Calculated properties

| formula | case | theory | remark | parent bulk phase energy with the monoclinic (P21/c) bulk set to zero [meV per cation] |
|---|---|---|---|---|
| unsupported (110) nanosheet comprising 2 cationic layers of t-HfO2 (P42/nmc) | symmetry-restricted bare slab, Miller indices for a 3.6 × 3.6 × 5.2 Å cell | PBEsol on r2SCAN+rVV10 geometries | not checked against measurements | 134.8 |